CaNiAsN (space group P4/nmm, tetragonal), (100)-oriented surface, 3.7 Å thick; r²SCAN+rVV10; ionisation energy: 3.34 eV
Ba2Mg6In (space group C2/m); r2SCAN meta-GGA; unit cell dimension a: 10.72 angstrom; cell length b: 6.919 angstrom; lattice parameter c: 7.429 angstrom; ρ: 3.249 g/cc; mean nearest-neighbour (NN) spacing: 3.097 angstrom; lattice angle β of the conventional cell: 96.77 deg
La2Cu4AsP2 (space group C2221, orthorhombic); r2SCAN meta-GGA; formation energy: -0.74 eV per atom
MgCdS2 (space group Pmmn, orthorhombic), phosphorus-for-sulfur substitution (next to 4 Cd and 2 Mg), 1-in-16 replacement; r2SCAN meta-GGA; computed largest Eg near the Fermi energy: 1.385 eV; computed energy of the lowest unoccupied state relative to the highest occupied state: 0.000 eV
Mg3Y3AgCuZn (space group P-6, hexagonal), neutral yttrium vacancy, supercell of 27 atoms; r2SCAN meta-GGA; average nearest-neighbor outward relaxation at the defect site: -0.043 angstrom; maximum host-atom displacement: 0.275 angstrom
GdSI, phosphorus-for-sulfur substitution in a sheet, 1-in-12 replacement; r2SCAN meta-GGA; ionisation energy: 6.64 eV
CdBr2 (space group P63mc); GW (G0W0 from r²SCAN); computed Eg: 4.75 eV [experimental value: CdBr2 (R-3m): band gap 4.5 eV]
Ga2NP (space group Pmc21, orthorhombic), (110)-oriented surface, 12.1 Å thick; r²SCAN+D3(BJ)-ATM; computed Eg: 1.53 eV